DFT results

- HfTiBr5Cl3 in P1, -3% biaxial strain in the (001) plane: GGA-PBE theoretical electronic band gap 1.7 eV
- CuO in P4/nmm, in the unit cell of SnO: HSE06 hybrid DFT theoretical electronic band gap 0.0 eV
- h-BN in P63/mmc, -3% uniaxial strain along [1-100]: non-SCC DFTB+LJ (tight binding) theoretical electronic band gap 3.4 eV [measured: unstrained BN (hexagonal, P63/mmc): band gap = 5.9 eV (direct)]
- HfSi3O8 in Cmmm: GGA-PBEsol theoretical electronic band gap 3.1 eV
- W2HfCN2 in P-3m1: r2SCAN meta-GGA theoretical electronic band gap 0.0 eV
- cubic perovskite TiSrO3, -3% axial strain in the [001] direction: HSE06 hybrid DFT theoretical electronic band gap 3.3 eV [measured: unstrained TiSrO3 (cubic perovskite, Pm-3m): band gap = 3.2 eV]
- MnS in P63/mmc, +3.38% shear, axes [1-100] and [0001]: GGA-PBEsol theoretical electronic band gap 0.0 eV
- ZnPbSSe in P3m1: HSE06@PBE theoretical electronic band gap 1.3 eV
- RuNb3CN2 in I4mm: GGA-PBEsol theoretical electronic band gap 0.0 eV
- Ti2NbWCo8 in Pmm2, +1% biaxial strain in the (010) plane: GGA-PBEsol theoretical electronic band gap 0.0 eV
- MoSe2, sheet, +2.25% biaxial strain in its plane: HSE06@PBE theoretical electronic band gap 1.6 eV
- InGa5As6 in P3m1, -1% uniaxial strain along [0001]: PBE+D3(BJ) (remark: doubtful: the gap is so narrow that the bands may be crossed or inverted) theoretical electronic band gap 0.1 eV